Calculated properties

1. the reaction POF3* → PF3* + O* on Rh(211): harmonic transition-state theory on r2SCAN+rVV10//rev-vdW-DF2 (remark: the same calculation in rev-vdW-DF2 missed its lab check on barriers; the slab's lower magnetic state isn't used) log10 of the forward rate constant in s⁻¹ (200 °C) 11.6, log10 of the forward rate constant in s⁻¹ (300 °C) 11.8, log10 of the forward rate constant in s⁻¹ (400 °C) 12.0, log10 of the backward rate constant in s⁻¹ (300 °C, per site at unit coverages) 6.8, log10 of the reaction probability per collision from the gas (300 °C) 0.0
2. reaction CO* → C* + O* on Al-terminated θ-CuAl2(001) precovered with 10.9 O per nm², 1.46 nm² cell: harmonic transition-state theory on r2SCAN+rVV10//rev-vdW-DF2 (remark: the same calculation in rev-vdW-DF2 missed its lab check on clean surfaces' barriers; the surface itself rearranges; the layer rearranges into a higher form than its reference, and a lower one may exist; an adsorbed state may be short-lived; the layer has a lower arrangement that the search missed; the saddle has no imaginary mode on a rigid slab; may include a further rebuilding of the surface; the saddle is mainly another motion than the bond's breaking) log10 of the forward rate constant in s⁻¹ (200 °C) 7.3, log10 of the forward rate constant in s⁻¹ (300 °C) 8.3, log10 of the forward rate constant in s⁻¹ (400 °C) 8.9